hexagonal Ba2Au2SnAs [P-6m2, No. 187] by r2SCAN meta-GGA → formation enthalpy -0.92 eV/atom